| formula | symmetry | functional | result | experiment |
|---|---|---|---|---|
| ordered PbTe0.75Se0.25 | R3m | HSE06 | theoretical band gap 0.74 eV | - |
| V2WO6 | P42/mnm | r²SCAN | density 6.69 g/cm³; energy above competing phases -20 meV/atom; cohesive energy 6.36 eV/atom | density 6.64 g/cm³ (trirutile, powder, X-ray density) |
| Cl2 Cu2 O4 Pd1 Sr2 | I4/mmm | HSE06 | theoretical band gap 2.77 eV | - |
| Mg3 Mn1 O4 | R-3m | r²SCAN+U | density 4.10 g/cm³; energy above competing phases 13 meV/atom | - |